Formula  Symmetry  Case  Theory  Remark  Result
Nb5Mo5Si6  P1  neutral Si vacancy (site 4 of 5), 32-atom cell, from the pure elements  r²SCAN  -  formation energy 3.69 eV
(010)-oriented HfZrBi surface  No. 62  7.8 Å thick film  GGA-PBEsol  -  workfunction 3.60 eV
Cu2HgGeS3Se  Cm  -  HSE06  -  volume per atom 21.0 Å³/atom
Ir<sub>4</sub>InSe<sub>8</sub>  No. 119  neutral indium antisite on the selenium site (InSe) (3-fold site), simulation box of 26 atoms  r²SCAN  -  avg. 1NN radial relaxation around the defect (+ outward, − inward) -0.117 angstrom; maximum host-atom displacement 0.184 angstrom
RbKSe5  Cm  neutral Se vacancy (5-fold site), 28-atom cell  r²SCAN  -  avg. 1NN radial relaxation around the defect (+ outward, − inward) -0.059 angstrom; maximum host-atom displacement 0.461 angstrom
PdCo<sub>3</sub>SiGe<sub>3</sub>  No. 8  platinum substitutional on palladium (PtPd), site fraction 1/4  TM  -  electronic DOS in a window of about ±0.4 eV centered on the Fermi energy 0.557 states/eV per atom
TiW<sub>7</sub>  No. 123  hafnium substitutional on titanium (HfTi), site fraction 1/4  GGA-PBEsol  -  electronic DOS in a window of about ±0.4 eV centered on the Fermi energy 0.424 states/eV per atom
Hg4ZnCd5S6Te4  Cm  -  r²SCAN  -  calculated band gap 0.00 eV
(100)-oriented Cu<sub>5</sub>Al<sub>2</sub>Si surface  No. 139  7.5 Å thick film  r²SCAN  doubtful: the cells may differ in a second way, such as a distortion that only some of them made, so their differences needn't come from the stated change  γ<sub>surf</sub> 1.31 J/m^2
InAg  No. 51  -  r2SCAN+SOC  -  electronic DOS in a window of about ±0.4 eV centered on the Fermi energy 0.277 states/eV per atom
Ni<sub>3</sub>GeSi<sub>2</sub>  No. 11  neutral germanium antisite on the nickel site (GeNi) (next to 1 Ge, 4 Ni and 5 Si), simulation box of 24 atoms  r²SCAN  -  electronic DOS in a window of about ±0.4 eV centered on the Fermi energy 0.404 states/eV per atom
Nb<sub>3</sub>Si<sub>2</sub>  No. 127  cadmium substitutional on niobium (CdNb) (4-fold site), site fraction 1/18  r²SCAN  -  substitutional energy 1.50 eV
InGa<sub>3</sub>AsBi<sub>3</sub>  No. 25  -  BLYP  -  electronic DOS in a window of about ±0.4 eV centered on the Fermi energy 0.137 states/eV per atom
NaTaOCl<sub>4</sub>  No. 12  -  optB88-vdW  -  volume per atom 22.3 Å³/atom
(100)-oriented PuRu<sub>2</sub>Si<sub>2</sub> surface  No. 139  4.1 Å thick film  HSE06  doubtful: it includes the strain energy of another functional's geometry  γ<sub>surf</sub> 2.30 J/m^2
(100)-oriented Fe<sub>7</sub>Si surface  No. 139  9.8 Å thick film  LDA  -  electronic DOS in a window of about ±0.2 eV centered on the Fermi energy 0.990 states/eV per atom; spin polarisation near the Fermi level 8.15 %; maximum local spin moment 2.371 μB
(110)-oriented RuCoGaGe surface  No. 216  6.2 Å thick film  r2SCAN+rVV10  -  electronic DOS in a window of about ±0.2 eV centered on the Fermi energy 0.661 states/eV per atom
Ir3PtNi4Si8  Pm  neutral Ni interstitial, 32-atom cell, from the pure elements  optB88-vdW  doubtful: it includes the strain energy of another functional's geometry  formation energy 0.94 eV
scandium sesquisulfide  No. 70  cobalt substitutional on scandium (CoSc) (site 2 of 2), site fraction 1/16  SevenNet-l3i5 (machine-learned potential)  -  substitutional energy 5.38 eV
LiScI<sub>4</sub>  No. 12  two-dimensional structure, N = 4 layers  HSE06+D3  -  EA 4.13 eV
trilayer nickelate La-438  -  zinc substitutional on nickel (ZnNi) (site 1 of 2), site fraction 1/6  vdW-DF-C09  -  electronic DOS in a window of about ±0.4 eV centered on the Fermi energy 0.257 states/eV per atom; spin polarisation near the Fermi level -22.80 %; total spin magnetic moment of the cell 1.918 μB; maximum local spin moment 0.399 μB
Zr<sub>2</sub>AgAl<sub>2</sub>  No. 127  neutral silver antisite on the zirconium site (AgZr), simulation box of 40 atoms  LDA  -  electronic DOS in a window of about ±0.4 eV centered on the Fermi energy 0.552 states/eV per atom
(010)-oriented Sc<sub>6</sub>IrCo<sub>5</sub> surface  No. 65  19.7 Å thick film  r2SCAN+rVV10  -  calculated band gap 0.00 eV
Ta<sub>2</sub>MoVS<sub>8</sub>  No. 25  -  rVV10  -  electronic DOS in a window of about ±0.4 eV centered on the Fermi energy 0.448 states/eV per atom; spin polarisation near the Fermi level -11.84 %; maximum local spin moment 1.101 μB